| compound | system | theory | remark | highest temperature of the ALD window (scanned from 50 to 400 °C) [°C] |
|---|---|---|---|---|
| thermal ALD of Ru on Ru(0001) from Ru(C6H6)(tmm), then O3, then H2 | doses: 10 Pa for 2 s then 100 Pa for 10 s then 100 Pa for 10 s, with 5 s purges, tmm: trimethylenemethane | a mean-field microkinetic model on optB88-vdW//rev-vdW-DF2 (worse than guessing on published processes) | this model missed its lab check; the model has no sink for the precursor's carbon, so any that stays limits growth; no sign that the precursor is stable | 400 |